Simulation summary

Compound	System	Functional	Remark	min E_seg vs. substitutional solute in bulk NiSi (E_seg < 0: segregation favored) [eV]
Cu_Ni at the (101) twin boundary of MnP-type NiSi	solute coverage of one atom per 1.01 nm²	r²SCAN	not checked against measurements	-0.51